Sc2HfZn6 (P6/mmm); WC; average DOS within approximately ±0.2 eV of the Fermi level 0.741 states/eV per atom
SrLaAgCu (F-43m); DFT-PBEsol; average DOS within approximately ±0.2 eV of the Fermi level 0.761 states/eV per atom; mean Fermi speed 4.101 10⁵ m/s; Voigt–Reuss–Hill shear modulus 21.15 GPa; Hill Young's modulus EH 55.33 GPa; C11 73.45 GPa; C12 35.33 GPa
Mg3Ti4Al (P4/mmm), constrained to the Mg3Sc4Al lattice; optB86b-vdW; average DOS within approximately ±0.2 eV of the Fermi level 1.095 states/eV per atom; DOS spin polarization near EF 21.21 %; largest on-site spin moment 0.763 Bohr magnetons
CaCu2 (Imma), constrained to the CaAu2 lattice; DFT-PBEsol; average DOS within approximately ±0.2 eV of the Fermi level 0.410 states/eV per atom
Hf3Te2 (I4/mmm); DFT (LDA); average DOS within approximately ±0.2 eV of the Fermi level 0.542 states/eV per atom
Bi2Te3-type indium sesquitelluride (R-3m); HSE06+D3(BJ); average DOS within approximately ±0.2 eV of the Fermi level 0.162 states/eV per atom
WSeTe (P-3m1); rVV10; average DOS within approximately ±0.2 eV of the Fermi level 0.432 states/eV per atom
Ca2Au3Si (Pmm2), constrained to the Sr2Au3Si lattice; DFT-PBEsol; average DOS within approximately ±0.2 eV of the Fermi level 0.444 states/eV per atom; unscreened plasma energy averaged over polarisation directions 4.792 eV; mean ρ0 × λ over crystal directions 15.49 10⁻¹⁶ Ω m²